Computed values

## ZnIr3W2 [P4/mmm], neutral tungsten antisite on the zinc site, simulation box of 24 atoms
HSE06 hybrid DFT results
density of states within about 0.4 eV of the Fermi level: 0.254 states/eV per atom

## MoSi2-type PdTi2 [I4/mmm], beryllium incorporated on the palladium sublattice, 1 out of 9
r2SCAN+SOC results
density of states within about 0.4 eV of the Fermi level: 0.716 states/eV per atom

## α-Pt2Si, gallium incorporated on the platinum sublattice, x_Ga = 6.25%
HSE06 hybrid DFT results
density of states within about 0.4 eV of the Fermi level: 0.267 states/eV per atom

## SnAuSb [P3m1], neutral antimony self-interstitial, simulation box of 27 atoms
GGA-PBEsol results
density of states within about 0.4 eV of the Fermi level: 0.461 states/eV per atom

## InLa3O3 [C2/m], neutral vacancy on the lanthanum sublattice (site 1 of 3), simulation box of 28 atoms
GGA-PBEsol results
remark: doubtful: it relaxed to a cell whose proportions differ from the given one's by over 8%
density of states within about 0.4 eV of the Fermi level: 0.407 states/eV per atom

## PtPdAgAl [P4mm], Cd substituting for Al, 1 in 8
GGA-PBEsol results
density of states within about 0.4 eV of the Fermi level: 0.264 states/eV per atom

## A15 SnNb3, gallium incorporated on the tin sublattice, 1 out of 8
r2SCAN+rVV10+SOC results
density of states within about 0.4 eV of the Fermi level: 1.104 states/eV per atom

## BaNi3 [P63/mmc], Y substituting for Ba, 1 in 8
HSE06 hybrid DFT results
density of states within about 0.4 eV of the Fermi level: 0.540 states/eV per atom

## Hg5InCa10 [Cmme], distant pair
GGA-PBEsol results
density of states within about 0.4 eV of the Fermi level: 0.914 states/eV per atom
interaction energy of the pair (negative for attraction): -0.013 eV

## V2WNbO8 [Cm], chlorine incorporated on the oxygen sublattice (site 4 of 8), 1 out of 24
r2SCAN meta-GGA results
density of states within about 0.4 eV of the Fermi level: 0.238 states/eV per atom
spin polarisation near the Fermi level: 81.80 %
net spin moment of the cell: 15.99 μB
largest spin moment on one atom: 1.957 μB

## W2HfC2 [R-3m]
rev-vdW-DF2 results
density of states within about 0.4 eV of the Fermi level: 0.421 states/eV per atom

## GaPtU [P-62m]
AM05 results
density of states within about 0.4 eV of the Fermi level: 1.877 states/eV per atom
spin polarisation near the Fermi level: 66.86 %
largest spin moment on one atom: 1.869 μB

## CrNb3 [Fm-3m], manganese incorporated on the chromium sublattice, 1 out of 8
r2SCAN meta-GGA results
density of states within about 0.4 eV of the Fermi level: 1.201 states/eV per atom

## GeSiC3 [Imm2]
r2SCAN+SOC results
remark: doubtful: the average over energy may be far from the value at the Fermi level itself, and can even change the other way
density of states within about 0.4 eV of the Fermi level: 0.081 states/eV per atom

## SnTi4C2Se [P-6m2], neutral vacancy on the carbon sublattice, simulation box of 32 atoms
vdW-DF2 results
density of states within about 0.4 eV of the Fermi level: 0.570 states/eV per atom

## SnIn6Ag12 [R-3], neutral indium antisite on the silver site (10-fold site), simulation box of 38 atoms
r2SCAN meta-GGA results
density of states within about 0.4 eV of the Fermi level: 0.277 states/eV per atom

## Ir2Ba [P4_332]
PBEsol+SOC results
density of states within about 0.4 eV of the Fermi level: 0.607 states/eV per atom

## D019 Al3Y, silicon incorporated on the aluminum sublattice, 1 out of 18
DFT-LDA results
density of states within about 0.4 eV of the Fermi level: 0.287 states/eV per atom

## Pt3CaB [P-31m], neutral vacancy on the platinum sublattice, simulation box of 30 atoms
GGA-PBEsol results
density of states within about 0.4 eV of the Fermi level: 0.328 states/eV per atom

## W4Nb5 [I4/mmm], zirconium incorporated on the niobium sublattice (8-fold site), 1 out of 15
r2SCAN+SOC results
density of states within about 0.4 eV of the Fermi level: 0.824 states/eV per atom

## TiO [Pm]
GFN1-xTB (tight binding) results
density of states within about 0.4 eV of the Fermi level: 1.433 states/eV per atom

## V2TiN [P4/nmm], neutral vanadium antisite on the titanium site, simulation box of 32 atoms
HSE06 hybrid DFT results
density of states within about 0.4 eV of the Fermi level: 0.532 states/eV per atom

## Ga2Cu3Mg [P6_3/mmc]
WC results
density of states within about 0.4 eV of the Fermi level: 0.277 states/eV per atom

## FeRh6Pt [P4/mmm], Au substituting for Fe, 1 in 4
rev-vdW-DF2+SOC results
density of states within about 0.4 eV of the Fermi level: 1.331 states/eV per atom
net spin moment of the cell: 2.918 μB
largest spin moment on one atom: 2.757 μB
largest orbital moment on one atom, in size: 0.046 μB